DFT results

At the HSE06 hybrid DFT level, a Ni-on-Rh substitution (Ni_{Rh}) in WRh3 (P63/mmc) (1/18 substitution) shows an electronic density of states near the Fermi level (within about 0.4 eV) of 0.525 states/eV per atom.

At the DFT (PBEsol) level, Ca2AgC (Cmcm) shows a mean atomic volume of 21.0 Å^3/atom.